According to HSE, Ge on Si's site near the interface of SiO2 on Si0.75Ge0.25(001) strained to Si (site in the amorphous SiO2 film, 1.2 Å off interface 1, CN = 4 (O)) (remark: one site in one model; shallow levels aren't counted) has a stable charge across the gap of Si0.75Ge0.25 of 0.00 e. According to r²SCAN+rVV10//rev-vdW-DF2, AlI3(ads) → AlI2(ads) + I(ads) on Al3Ta(110) (Al termination, Br precoverage 7.2 nm⁻²) (cell cross-section 1.4 nm^2) (remark: the same calculation in rev-vdW-DF2 missed its lab check on clean surfaces' barriers; the surface itself rearranges; the layer rearranges into a lower form than its reference; an adsorbed state may be short-lived; the layer has a lower arrangement that the search missed; counts from the reactant's rearranged layer; may include a further rebuilding of the surface) has an activation barrier from the adsorbed reactant of 0.93 eV. At the r²SCAN+rVV10 level, a capacitor stack at 0 V (film: wurtzite Zn0.67Mg0.33O (0001), both electrodes: Zr-terminated ZrB2 (0001)) (8 cation monolayers (ML), ordered zigzag-chain arrangement of the rarer cation, AlB2-type ZrB2 lattice-matched to the film by strain, one domain) (remark: not checked against measurements; an interface reacted; sensitive to the k-mesh; carriers spilled into the film in r2SCAN+rVV10, so barriers and fields reflect a pinned band edge, not the interface) shows an electric displacement field in the film's middle of 86.9 μC/cm². According to r²SCAN with a full core hole, an O atom (neighbours Ga at 1.85 Å (which has 4 O), Ga at 1.87 Å (4 O), Ga at 1.91 Å (5 O); 2.41 Å from the defect) at an O vacancy (charge +2; the missing O was bonded to 1 In and 3 Ga; nearest metals Ga at 2.1 Å, Ga at 2.2 Å, Ga at 2.3 Å, In at 2.5 Å and Ga at 3.1 Å) in amorphous In-Ga-Zn oxide (In:Ga:Zn = 1:4:1) (1 eV broadening, energy scale calibrated to ZnO's measured peak) (remark: not checked against measurements; a learned potential made the glass; includes a lasting rearrangement of the glass) has a peak cross-section of the O K-edge absorption (1st of 2 peaks) of 1.14 Mb and a peak cross-section of the O K-edge absorption (2nd of 2 peaks) of 1.00 Mb. According to r²SCAN+rVV10, a single Rh atom adsorbed on Mg(0001) has an energy change on exchange with a surface atom of -2.088 eV. At the GGA-PBEsol level, randomly placed Ta atoms on Al sites in NiAl in Pm-3m (2.8 per 100 lattice sites, or 6% of the Al sites, begun with parallel moments) shows a shortest distance from Ta to the nearest Ta of 2.94 Å, a shortest distance from Ta to the nearest Al of 2.84 Å, a shortest distance from Ta to the nearest Ni of 2.48 Å, a shortest distance from Al to the nearest Al of 2.78 Å, a shortest distance from Al to the nearest Ni of 2.46 Å and a shortest distance from Ni to the nearest Ni of 2.81 Å. According to HSE06 on r²SCAN geometries, a Zn atom (bonded to 4 O; 3.93 Å from the defect) at an O vacancy holding two H (charge +2; as one H on metal and a hydroxyl; the missing O was bonded to 2 Ga and 2 Zn; nearest metals Ga at 1.7 Å, Ga at 2.3 Å, Zn at 2.4 Å, Zn at 2.5 Å and Ga at 3.5 Å) in amorphous gallium zinc oxide with an atomic Ga:Zn ratio of 2:1 (remark: such values missed their lab check; a learned potential made the glass) has a quadrupole coupling C_Q of ⁶⁷Zn of 20.8 MHz. According to r²SCAN+rVV10, a lone indium (In) atom on free-standing pristine graphene, lattice stretched 2% in both in-plane directions (adatom at its binding site) (remark: the spin state depends on the k-mesh) has a Hirshfeld moment of In of 0.00 μB and a net spin moment of 0.0 μB. At the r²SCAN ΔSCF level, N on O's site next to Zr on La's site in hexagonal La2O3 in P-3m1 (charge 0, on the O site with 4 La at 2.37 to 2.45 Å, atom: N with 1 Zr at 1.97 Å and 3 La at 2.39 Å, part of the defect) (remark: such values missed their lab check) shows a core-level N 1s binding-energy shift (relative to N on O's site at charge -1) of 0.83 eV, an initial-state part of the N 1s shift (relative to N on O's site at charge -1) of 0.66 eV and a final-state (screening) part of the N 1s shift (relative to N on O's site at charge -1) of 0.17 eV. According to harmonic transition-state theory on r²SCAN+rVV10//rev-vdW-DF2, the reaction AlI3* → AlI2* + I* on Al-terminated γ-TiAl(110) precovered with 8.8 Cl per nm² (cell cross-section 1.37 nm^2) (remark: the same calculation in rev-vdW-DF2 missed its lab check on clean surfaces' barriers; the layer has a lower arrangement that the search missed; the surface itself rearranges; the layer rearranges into a higher form than its reference, and a lower one may exist; the search may have missed a lower arrangement of the layer; may include a further rebuilding of the surface; the layer is metastable; any barrier to entering the layer is left out; the slab's lower magnetic state isn't used; may be too fast, as any rise to the separated fragments isn't counted) has a log10 of the reaction probability per collision from the gas (300 °C, if the layer doesn't block it) of 0.0. At the LDA on r²SCAN+rVV10 geometries level, a shorted FeCAP made of (001)-oriented Pca21 Hf0.5Zr0.5O2 and W(110) electrodes (8 cation planes thick, ordered alloy, bcc W strained to fit the film, abrupt single-domain model, polarization counted from cubic fluorite, with Y in place of all the outermost cations and 1/2 O removed for each outermost cation at its top interface, at the bottom electrode) (remark: the same calculation in r2SCAN+rVV10 missed its lab check; includes any change in the interface's bonding) shows a change in the electron barrier on polarization switching (pointing away from the electrode minus toward it) of -0.55 eV. At the r²SCAN-D4/SMD//B3LYP-D4 level, the aqueous cleavage of the Si-N bond of Si(OSiH3)(NH2)2-NHSiH3 (a cluster model of silicon oxynitride) by HF with HCl (3 further explicit waters, etchant at 1 mol/L, its parts already together, associative path) (remark: this method missed its lab check; the change with temperature is unreliable; probably overstates the barrier, as another protonated group would leave first; ωB97M-V's Si-N barriers are far below those from measured etch rates) shows a log10 of the Eyring rate per bond in s⁻¹ (80 °C, 1 mol/L of preassociated etchant) of 8.4.